Calculated properties

compound & case & method & remark & thermochemical threshold energy at 0 K [eV] \\
\hline
gas-phase ion-pair formation e⁻ + Sc(NH2)(OEt)2 → Sc(NH2)(OEt)⁺ + OEt⁻ + e⁻ & - & r2SCAN-D4//ωB97X-D3(BJ) & not checked against measurements & 8.84 \\
gas-phase dissociative electron capture by [ScCl$_{3}$(thf)] producing Cl⁻ and neutral [ScCl$_{2}$(thf)] & thf: tetrahydrofuran & B2GP-PLYP-D3(BJ)//ωB97X-D3(BJ) & not checked against measurements & 1.86 \\
gas-phase dissociative ionization e⁻ + Hf(NMe2)3(OiPr) → Hf(NMe2)2(OiPr) + NMe2⁺ (rearranged) + 2 e⁻ & - & PBE0-D3(BJ)//ωB97X-D3(BJ) & not checked against measurements & 9.79 \\
the gas-phase dissociative ionization e⁻ + NiCl2(OMe2) → NiCl(OMe2) + Cl⁺ + 2 e⁻ & - & CCSD(T)//ωB97X-D3(BJ) & not checked against measurements & 16.10 \\
gas-phase dissociative electron attachment e⁻ + GeCl2(NHMe2) → GeCl(NHMe2) + Cl⁻ & - & CCSD(T)//ωB97X-D3(BJ) & not checked against measurements & 0.64 \\
gas-phase ion-pair formation e⁻ + TeH(NMe2) → TeH⁻ + NMe2⁺ (rearranged) + e⁻ & - & r2SCAN-D4//ωB97X-D3(BJ) & not checked against measurements & 5.44 \\
gas-phase ion-pair formation e⁻ + SbCl2(OtBu) → SbCl(OtBu)⁺ + Cl⁻ + e⁻ & - & B2GP-PLYP-D3(BJ)//ωB97X-D3(BJ) & not checked against measurements & 7.23 \\
gas-phase dissociative ionization e⁻ + Ni(OH)(dmap) → Ni(dmap)⁺ + OH + 2 e⁻ & dmap: 1-dimethylamino-2-propoxo & B2GP-PLYP-D3(BJ)//ωB97X-D3(BJ) & not checked against measurements & 10.62 \\